DFT results

1. YTiRuAg (P4mm), on the lattice of YScRuAg: r2SCAN resistivity times mean free path, ρλ (in the basal plane) 13.32 10⁻¹⁶ Ω m², resistivity times mean free path, ρλ (along c) 14.79 10⁻¹⁶ Ω m²
2. orthorhombic Lu4S3O4 (Amm2): HSE06 (remark: doubtful: it includes the strain energy of another functional's geometry) formation energy -2.98 eV per atom